Within DFT (r2SCAN), Nb₂Zr₄Sc₄KC₉F₂ (space group R3̄m, #166) is found to have a formation energy of -1.22 eV per atom. Within DFT (r2SCAN), Sn₄Ra₉O₁₇ (space group I4̄, #82) is found to have a magnetic moment of 0.00 μB per atom. PbLi₂GeS₄ (space group I4̄2m, #121) was studied in DFT (r2SCAN), where its formation energy equals -0.95 eV per atom. Within DFT (r2SCAN), Co₂Hf₃Si₃ (space group Cmcm, #63) is found to have a density of 10.20 g/cm³, an energy above competing phases of 11 meV/atom, a cohesive energy of 6.13 eV/atom and a states at Fermi level of 0.50 per eV per atom. (NH4)3RbSn4Cl12 (space group P1) was studied in r²SCAN+rVV10, where its shear modulus equals 4 GPa and its Young's modulus equals 11 GPa. Within DFT (r2SCAN), ZrTaBC (space group Cmcm) is found to have a magnetic moment of 0.00 μB per atom. RuZrSe (space group P4/nmm, #129) was studied in DFT (r2SCAN) (remark: the magnetic order is undecided), where its largest atomic moment equals 0.64 μB, its magnetisation equals 0.11 T, its size of the spin polarisation at Fermi level equals 2 % and its lead of parallel spins over the best other order equals 0.4 meV per magnetic atom. Within HSEsol, perovskite-type rubidium tantalate is found to have a computed band gap of 3.44 eV. anti-bixbyite zinc nitride was studied in HSE06 with spin-orbit coupling where it matters, at 300 K, where its density-of-states mass of the holes in HSE06 equals 2.18 mₑ. Within DFT (r2SCAN), a WScN(110) slab (space group P4/nmm, #129) is found to have a surface energy of 2.10 J/m². The (0001) surface of K4Li3Tl2Ga3F18 (space group P-3m1) was studied in DFT (r2SCAN), where its surface energy equals 0.40 J/m². The (201) surface of brannerite-type CuV2O6 (space group C2/m) was studied in r²SCAN+U+rVV10, where its surface energy equals 0.70 J/m².